DFT results

MnCoPtNi [#47] | PET-OMat-S (machine-learned potential) | G_Hill: 97.00 GPa | Hill Young's modulus EH: 228.8 GPa
ScLiSn [#216] | PET-MAD-S 1.6 (machine-learned potential) | G_Hill: 27.25 GPa | Hill Young's modulus EH: 69.71 GPa | elastic stiffness coefficient c11: 77.93 GPa | elastic stiffness coefficient c12: 39.95 GPa | elastic stiffness coefficient c44: 34.71 GPa | Poisson's ratio (Voigt–Reuss–Hill average): 0.279
aleksite (PbBi2S2Te2) | rVV10 | G_Hill: 21.04 GPa | Hill Young's modulus EH: 53.20 GPa | elastic stiffness coefficient c11: 78.66 GPa | elastic stiffness coefficient c12: 22.76 GPa | elastic stiffness coefficient c13: 25.22 GPa
antiperovskite Fe2Ni2N [#123] | MACE-MPA-0 (machine-learned potential) | G_Hill: 68.61 GPa | Hill Young's modulus EH: 177.9 GPa | elastic stiffness coefficient c11: 232.2 GPa | elastic stiffness coefficient c12: 86.72 GPa | elastic stiffness coefficient c13: 101.7 GPa | elastic stiffness coefficient c33: 272.1 GPa